DFT results

We ran r2SCAN meta-GGA on CuAlTeO6 in P42nm and found that its Pugh's ductility index (B/G) is 1.73, its speed of sound (longitudinal) is 7.98 km/s, its S-wave velocity V_S is 4.56 km/s, its Debye sound velocity v_D is 5.07 km/s, its θ_D is 701 K and its lower limit of lattice thermal conductivity is 2.1 W/m-K. When SrCaPtZn in Amm2 is calculated with r2SCAN meta-GGA (remark: metallic, and in good metals electrons carry most of the heat), the Pugh's ductility index (B/G) is 2.16, the speed of sound (longitudinal) is 3.38 km/s, the S-wave velocity V_S is 1.81 km/s, the Debye sound velocity v_D is 2.02 km/s, the θ_D is 201 K and the lower limit of lattice thermal conductivity is 0.44 W/m-K. We ran r2SCAN meta-GGA on tetragonal Pd7InP2 in I4/mmm (remark: metallic, and in good metals electrons carry most of the heat) and found that its Pugh's ductility index (B/G) is 3.46, its speed of sound (longitudinal) is 4.84 km/s, its S-wave velocity V_S is 2.21 km/s, its Debye sound velocity v_D is 2.49 km/s, its θ_D is 298 K and its lower limit of lattice thermal conductivity is 0.83 W/m-K. We ran r2SCAN+rVV10 on orthorhombic antiperovskite Ba3GeO and found that its Pugh's ductility index (B/G) is 1.84, its speed of sound (longitudinal) is 3.66 km/s, its S-wave velocity V_S is 2.06 km/s, its Debye sound velocity v_D is 2.29 km/s, its θ_D is 218 K and its lower limit of lattice thermal conductivity is 0.44 W/m-K. We ran r2SCAN meta-GGA on tetragonal ThCr4Al8 in I4/mmm (remark: metallic, and in good metals electrons carry most of the heat) and found that its Pugh's ductility index (B/G) is 1.16, its speed of sound (longitudinal) is 6.46 km/s, its S-wave velocity V_S is 4.08 km/s, its Debye sound velocity v_D is 4.49 km/s, its θ_D is 525 K and its lower limit of lattice thermal conductivity is 1.3 W/m-K. When Ba8Pt3Ag in R-3m is calculated with r2SCAN+rVV10 (remark: metallic, and in good metals electrons carry most of the heat), the Pugh's ductility index (B/G) is 2.27, the speed of sound (longitudinal) is 2.04 km/s, the S-wave velocity V_S is 1.07 km/s, the Debye sound velocity v_D is 1.20 km/s, the θ_D is 100 K and the lower limit of lattice thermal conductivity is 0.18 W/m-K. We ran r2SCAN meta-GGA on cubic Zr3TiO in Pm-3m (remark: metallic, and in good metals electrons carry most of the heat) and found that its Pugh's ductility index (B/G) is 1.85, its speed of sound (longitudinal) is 6.18 km/s, its S-wave velocity V_S is 3.46 km/s, its Debye sound velocity v_D is 3.85 km/s, its θ_D is 438 K and its lower limit of lattice thermal conductivity is 1.1 W/m-K. When tetragonal BaAl11 in I4_1/amd is calculated with r2SCAN meta-GGA (remark: metallic, and in good metals electrons carry most of the heat), the Pugh's ductility index (B/G) is 2.29, the speed of sound (longitudinal) is 5.91 km/s, the S-wave velocity V_S is 3.11 km/s, the Debye sound velocity v_D is 3.47 km/s, the θ_D is 388 K and the lower limit of lattice thermal conductivity is 0.95 W/m-K. We ran r2SCAN+rVV10 on trigonal CuNb2Se4 in P3m1 (remark: metallic, and in good metals electrons carry most of the heat) and found that its Pugh's ductility index (B/G) is 2.00, its speed of sound (longitudinal) is 3.92 km/s, its S-wave velocity V_S is 2.15 km/s, its Debye sound velocity v_D is 2.39 km/s, its θ_D is 261 K and its lower limit of lattice thermal conductivity is 0.61 W/m-K. We ran r2SCAN meta-GGA on rhombohedral Y3MgZn4 in R-3m (remark: metallic, and in good metals electrons carry most of the heat) and found that its Pugh's ductility index (B/G) is 1.75, its speed of sound (longitudinal) is 4.56 km/s, its S-wave velocity V_S is 2.60 km/s, its Debye sound velocity v_D is 2.89 km/s, its θ_D is 310 K and its lower limit of lattice thermal conductivity is 0.71 W/m-K. When monoclinic Bi5O2S5 in C2/m is calculated with r2SCAN meta-GGA (remark: metallic, and in good metals electrons carry most of the heat), the Pugh's ductility index (B/G) is 2.57, the speed of sound (longitudinal) is 3.01 km/s, the S-wave velocity V_S is 1.53 km/s, the Debye sound velocity v_D is 1.71 km/s, the θ_D is 179 K and the lower limit of lattice thermal conductivity is 0.42 W/m-K. When tetragonal MoRh4Zn3 in P4/mmm is calculated with r2SCAN meta-GGA (remark: metallic, and in good metals electrons carry most of the heat), the Pugh's ductility index (B/G) is 3.03, the speed of sound (longitudinal) is 5.41 km/s, the S-wave velocity V_S is 2.59 km/s, the Debye sound velocity v_D is 2.91 km/s, the θ_D is 362 K and the lower limit of lattice thermal conductivity is 1.0 W/m-K.